DFT results

Formula  Space group  System  Theory  Result
TaLaPb2O6  C2/m  -  hybrid DFT (HSE06)  calculated smallest direct gap 3.151 eV
FeCa2O3Cl  -  nanosheet  PW91  density of electronic states g(E) within roughly 0.2 eV on either side of the Fermi level 0.296 states/eV per atom; spin polarization around the Fermi energy -70.58 %; largest local magnetic moment (spin contribution) 3.551 μ_B
MnCuCsF6  C2/c  -  DFT (r2SCAN)  magnetic moment 0.00 Bohr magnetons per atom
MoWN2  P3m1  (10-10) in-plane biaxial strain of -1.5%, no out-of-plane cell relaxation  DFT (PBEsol)  density of electronic states g(E) within roughly 0.2 eV on either side of the Fermi level 0.324 states/eV per atom; E_strain 14.27 meV per atom; avg. in-plane stress (+ = tension) -15.61 GPa